{"formula": "zirconium tin platinum selenide (Zr2SnPtSe8)", "case": "2D sheet", "xc": "DFT-PBE", "theoretical Eg [eV]": 0.4}
{"formula": "Nb4CN3", "sg": "R-3m", "case": "+3% shear strain between [0001] and [1-100]", "xc": "DFT-PBE", "theoretical Eg [eV]": 0.0}
{"formula": "monoclinic tin silicide (SnSi2)", "sg": "C2/m, no. 12", "xc": "PBE0@PBE", "theoretical Eg [eV]": 1.3}
{"formula": "rhombohedral B2BaO6Zr", "sg": "R-3, no. 148", "case": "biaxial ε∥ = +2%, (0001) plane", "xc": "optB88-vdW", "theoretical Eg [eV]": 4.0}